First-principles data

## monoclinic HfO2, O interstitial next to a Ti-on-Hf substitution, charge +1, spin 1/2, about C1 symmetry, nucleus: Hf with 8 O at 2.08 to 2.35 Å, 2.17 Å from the atom with the most spin
r2SCAN on HSE06 geometries results
remark: the isotropic part lacks core polarization
isotropic hyperfine coupling constant of ¹⁷⁷Hf: -15.4 MHz
¹⁷⁷Hf anisotropic hyperfine parameter b (A∥ = a + 2b): -0.40 MHz